First-principles data

formula	case	theory	result
post-reaction complex of the gas-phase protolysis V(N(CH3)2)4 + CH3OH → V(N(CH3)2)3(CH3O) + HN(CH3)2	multiplicity = 2	ωB97X-D3(BJ)	distance between the V and N atoms whose bond is broken in the reaction 2.53 Å; V-N MBO (bond broken on reaction) 0.21; distance between the H and O atoms whose bond is broken in the reaction 2.23 Å; H-O MBO (bond broken on reaction) 0.00; distance between the V and O atoms that become bonded in the reaction 1.83 Å; Mayer bond order of the V–O bond formed in the reaction 0.88
V(N(CH3)2)3(SiH3) + HN(CH3)2 product channel of the gas-phase V(N(CH3)2)4 + SiH4 reaction	-	ωB97X-D3(BJ)	reacting V-N bond length in reactant 1 1.85 Å; first-reactant Mayer bond order for the V–N bond that undergoes reaction 0.95; Hirshfeld partial charge on the V atom of the first reactant 0.43 e; H–Si bond length (reacting bond, second reactant) 1.48 Å; Mayer bond order in reactant 2 of the H–Si bond involved in the reaction 0.96
protonolysis reaction VCl4 + HN(CH3)2 → V(N(CH3)2)Cl3 + HCl in the gas phase	-	ωB97X-D3(BJ)	interatomic distance R(V-N) of the newly created bond in the first product 1.77 Å; Mayer bond order (MBO) of the newly formed V–N bond in the first product 1.28; Hirshfeld charge of V in the first product 0.35 e; distance between the newly bonded H and Cl atoms in the second product 1.28 Å; Mayer bond order of the new H-Cl bond in the second product 0.99